Task: estimate the HSE06 result for Ge on Zn's site in zinc-blende ZnS (space group F-43m).
Answer: distance between Ge and its nearest neighbor S in the +1 charge state 2.38 angstrom, magnitude of the Ge displacement from its lattice site for defect charge +1 0.05 angstrom, distance between Ge and its nearest neighbor S in the 0 charge state 2.49 angstrom and magnitude of the Ge displacement from its lattice site for defect charge 0 0.23 angstrom